Calculated properties

Q: What does HSE06+D3 give for Cu2MgGeTe3S [Cm]?
A: The heat of formation is -0.40 eV/atom.

Q: What does DFT-r2SCAN give for orthorhombic Gd2O4Ra [Pnma]?
A: The largest atomic magnetic moment is 6.86 μB, the volume magnetization μ0M is 0.00 T and the energetic preference for ferromagnetism over the lowest-lying alternative ordering is -3 meV per magnetic atom.